Simulation summary

ordered Hf0.5Zr0.5TaN2 in Pmm2
functional: DFT-PBEsol
bulk modulus: 314 GPa

CdAs2 in I4122, -4.5% biaxial strain in the (110) plane, other dimensions held
functional: DFT-r2SCAN
lowest optical phonon at the zone centre (negative if imaginary): 44.73 cm⁻¹

AlPt4Ba in F-43m
functional: DFT-PBEsol
lowest optical phonon at the zone centre (negative if imaginary): -55.19 cm⁻¹

Zr3S4Te2 in P-3m1, P = 1.5 GPa
functional: r²SCAN+rVV10
lattice constant a: 3.740 Å
lattice constant c: 18.13 Å
density: 4.969 g/cm³
mean distance to the nearest neighbour: 2.630 Å
shortest distance from Te to its first shell of neighbours: 2.894 Å
longest distance from Te to its first shell of neighbours: 2.894 Å